Simulation summary

Within DFT (LDA), the (110) surface of Ca5Zn4Ge [P4/mmm] (5.1 Å film) (remark: doubtful: it includes the strain energy of another functional's geometry) is found to have a surface energy per unit area of 1.0 J/m2.
Within PET-OMat-S (machine-learned potential), the (001) surface of ZrCoGe [Pnma] (10.7 Å film) is found to have a surface energy per unit area of 2.1 J/m2.